compound; case; theory; Eckart tunneling factor at the highest transition state (100 °C); Eckart tunneling factor at the highest transition state (200 °C); Eckart tunneling factor at the highest transition state (300 °C); Eckart tunneling factor at the highest transition state (400 °C)
gas-phase proton-transfer reaction BClI₂ + HI → BI₃ + HCl; -; ωB97M-V//ωB97X-D3(BJ); 1.9; 1.5; 1.3; 1.2
gas-phase reaction Hf(CH3)2Cp2 + HOSiH2OSiH2OH → Hf(OSiH2OSiH2OH)(CH3)Cp2 + CH4; "path: direct proton transfer from the second OH; second reactant: a molecular model of a pair of neighbouring silanols; surface modeled: silica"; ωB97M-V//ωB97X-D3(BJ); 1.2; 1.1; 1.1; 1
gas-phase oxidative addition Ir[MeNC(Me)NMe](CO) + CH₃CH₂I → Ir[MeNC(Me)NMe](C₂H₅)I(CO); Me-amd: N,N'-dimethylacetamidinate; ωB97M-V//ωB97X-D3(BJ); 1; 1; 1; 1
the gas-phase protolysis SiF(OH)3 + H2O → Si(OH)4 + HF; -; ωB97M-V//ωB97X-D3(BJ); 1.2; 1.1; 1.1; 1
the gas-phase protolysis W(OH)F5 + H2O → W(OH)2F4 + HF; -; ωB97M-V//ωB97X-D3(BJ); 1.1; 1.1; 1; 1
gas-phase addition reaction of OsO₄ with HBr giving OsO₃(OH)Br; -; ωB97M-V//ωB97X-D3(BJ); 2.3; 1.7; 1.4; 1.3
gas-phase proton-transfer reaction NbClF₄ + HCl → NbCl₂F₃ + HF; -; ωB97M-V//ωB97X-D3(BJ); 1; 1; 1; 1
SiHCl₃ + In(CH₃)₃ → SiHCl₂CH₃ + In(CH₃)₂Cl (gas-phase ligand exchange); -; ωB97M-V//ωB97X-D3(BJ); 1; 1; 1; 1
Ir(acac)(CO)₂(g) + PH₃(g) → Ir(PH₂)(CO)₂(g) + Hacac(g); Hacac: acetylacetone (enol), acac: acetylacetonate; ωB97M-V//ωB97X-D3(BJ); 1; 1; 1; 1
gas-phase proton-transfer reaction SiBr₄ + PH₃ → PH₂SiBr₃ + HBr; -; ωB97M-V//ωB97X-D3(BJ); 1.6; 1.3; 1.2; 1.2
gas-phase reaction Hf(CH3O)(MeCp)2(CH3) + SiH(NH2)3 → HfH(MeCp)2(CH3) + Si(NH2)3(OCH3); "second reactant: a molecular model of a hydride on nitride; surface modeled: silicon nitride"; ωB97M-V//ωB97X-D3(BJ); 1; 1; 1; 1
gas-phase protolysis TiCpCl3 + N2H4 → Ti(NH2NH)Cl3 + CpH; -; ωB97M-V//ωB97X-D3(BJ); 3.6; 2.1; 1.6; 1.4
gas-phase abstraction Ru(PhEt)(chd) + F → Ru(cyclo[C(CHCH3)CHCHCHCHCH])(chd) + HF; PhEt: ethylbenzene, chd: 1,3-cyclohexadiene; ωB97M-V//ωB97X-D3(BJ); 1; 1; 1; 1
gas-phase abstraction Ru(cod)(CO)3 + CH3 → Ru(cyclo[CH2CH2CHCHCH2CHCHCH])(CO)3 + CH4; cod: 1,5-cyclooctadiene; ωB97M-V//ωB97X-D3(BJ); 5.1; 2.7; 1.9; 1.6
gas-phase ligand exchange Co(acac)2 + AlH(CH3)2 → CoH(acac) + Al(acac)(CH3)2; acac: acetylacetonate; ωB97M-V//ωB97X-D3(BJ); 1; 1; 1; 1
MoO₂Cl₂ + SiF₄ → MoO₂ClF + SiClF₃ (gas-phase ligand exchange); -; ωB97M-V//ωB97X-D3(BJ); 1; 1; 1; 1
the gas-phase ligand exchange SiH3N(CH3)2 + SiCl(CH3)3 → SiH2ClN(CH3)2 + SiH(CH3)3; -; ωB97M-V//ωB97X-D3(BJ); 1; 1; 1; 1
the gas-phase protolysis SiH2I2 + (CH3)3CNH2 → SiH2INHC(CH3)3 + HI; -; ωB97M-V//ωB97X-D3(BJ); 1; 1; 1; 1